First-principles data

1. orthorhombic MgBe3C4N8 [I222]: HSE06 (remark: doubtful: it includes the strain energy of another functional's geometry) ΔH_mix relative to BeCN2 (I-4m2) and MgCN2 (I-4m2) -4.771 meV atom⁻¹